Calculated properties

GGA-PBEsol predicts that CsRb3Sn4Bi4 (Cm) has an enthalpy of mixing ΔH_mix from the P63mc end members CsSnBi and RbSnBi of 0.350 meV atom⁻¹.